With r2SCAN-L, we obtain for ordered Ga0.25Al0.75As0.75Sb0.25 in R3m a calculated energy band gap of 0.92 eV.